crystal; space group; system; functional; remark; result
CN/Al3Ti(110) adlayer system with Al termination; -; lateral cell area: 1.4 nm²; rev-vdW-DF2; "the surface itself rearranges; lies above a mixture of thinner and denser layers in rev-vdW-DF2"; work function Φ at 5.7 nm⁻² 4.73 eV
bare Ru(0001); -; full inhibitor layer of diethyl sulfide (bound by Et2S → C2H5S* + C2H5*), 1.57 nm² cell, 2.5 molecules per nm²; r2SCAN+rVV10; this form may be reached only by further steps; E_vac − E_F 2.96 eV
an adlayer of CH3O on Si-terminated tetragonal MoSi2(112); -; 1.24 nm² cell; rev-vdW-DF2; the surface itself rearranges; "work function Φ at 6.5 nm⁻² 3.76 eV; q_Bader per adsorbate (average, 6.5 nm⁻²) -0.81 e; work function Φ at 7.3 nm⁻² 3.51 eV; q_Bader per adsorbate (average, 7.3 nm⁻²) -0.82 e; work function Φ at 9.7 nm⁻² 3.12 eV; q_Bader per adsorbate (average, 9.7 nm⁻²) -0.83 e"
NiAl; Pm-3m; free-standing 3.04 nm thick (110) film, 15 atomic layers, with 8.6 O atoms/nm² adsorbed in an ordered layer on the top face; RPBE on rescaled r2SCAN geometries; this method missed its lab check on elements' work functions; mean work function φ (upper and lower surfaces) 5.06 eV
an adlayer of NH3 on Si-terminated ZrSi2(021) (axes c < a < b); -; 0.92 nm² cell; rev-vdW-DF2; -; "work function Φ at 4.4 nm⁻² 2.91 eV; q_Bader per adsorbate (average, 4.4 nm⁻²) -0.05 e; work function Φ at 5.5 nm⁻² 2.70 eV; q_Bader per adsorbate (average, 5.5 nm⁻²) -0.07 e; work function Φ at 6.6 nm⁻² 2.60 eV; q_Bader per adsorbate (average, 6.6 nm⁻²) -0.09 e"
Me-amd adlayer on Ni(111); -; 1.32 nm² cell, Me-amd: N,N'-dimethylacetamidinate; rev-vdW-DF2; a forced packing, past saturation; "work function Φ at 4.5 nm⁻² 2.37 eV; q_Bader per adsorbate (average, 4.5 nm⁻²) -0.51 e"
CH on W(110); -; lateral cell area: 1.14 nm²; rev-vdW-DF2; "at best metastable in rev-vdW-DF2; lies above a mixture of thinner and denser layers in rev-vdW-DF2"; "work function Φ at 11.4 nm⁻² 4.29 eV; q_Bader per adsorbate (average, 11.4 nm⁻²) -0.88 e"
Mo; Im-3m; free-standing 0.86 nm diameter [111] nanowire, 10 atoms per repeat; RPBE on rescaled r2SCAN geometries; this method missed its lab check on elements' work functions; electron work function 3.88 eV